Calculated properties

crystal & system & theory & remark & Mg interstitial(cy) migration barrier along [-101] [eV] & Mg interstitial(cy) migration barrier along [1-21] [eV] \\
\hline
Mg diffusion along the coincidence interface of Cu(111) with Ti(0001) & matched at 4:3 surface cells, rotated by 30°, Ti strained by -0.6% and -0.6% & RPBE & the same calculation in r2SCAN missed its lab check; an idealized interface; may depend on the cell's width & 1.10 & 1.10 \\